amorphous InGaZnO4 of low density (5.53 g/cm³), Zn atom (bonded to 4 O; to 5 O without the defect; 2.51 Å from the defect) at an O vacancy (charge 0; the missing O was bonded to 2 Ga and 3 Zn; nearest metals Zn at 1.7 Å, Ga at 1.7 Å, Ga at 2.3 Å, Zn at 2.4 Å and Zn at 2.5 Å) by LAK on r2SCAN geometries (remark: such values missed their lab check; a learned potential made the glass) -> C_Q (e²qQ/h) of ⁶⁷Zn 15.6 MHz
atomic H adsorbed on GaN(0001), with H on three in four of the top Ga atoms, coverage 0.95 per nm² by r2SCAN+rVV10 (remark: not checked against measurements; the slab has an unscreened polarization field; at best metastable, as a reacted form is lower in r2SCAN+rVV10; a bond of the surface opens) -> binding energy to the surface (negative if bound) -1.04 eV, adsorption energy relative to ½ H2 1.29 eV
amorphous In-Ga oxide (In:Ga = 2:1), O atom (bonded to 1 In and 2 Ga; 2.69 Å from the defect) at interstitial H (charge -1; as a hydroxyl; nearest metals Ga at 2.4 Å, In at 2.5 Å, Ga at 2.6 Å, In at 2.6 Å and In at 2.7 Å) by LAK on r2SCAN geometries (remark: such values missed their lab check; a learned potential made the glass; metals trap two of the electrons, and in HSE06 such forms are almost never as stable as charge +1) -> oxygen-17 quadrupolar coupling C_Q 4.46 MHz
In4AsP3 (P-43m), Ru_{i} center, ordered phase of the alloy by r2SCAN+rVV10 with HSE06 band edges (remark: a lower state may be missing; less sure for a partly filled d or f shell) -> trap level Et − Ev (2+/+) 0.30 eV, trap depth Ec − Et (2+/+) 0.85 eV, trap level Et − Ev (+/0) 0.68 eV, trap depth Ec − Et (+/0) 0.46 eV